AlB7Sb8 [P-6m2]
functional: PBE+D3(BJ)
average volume per atom: 22.7 Å³ per atom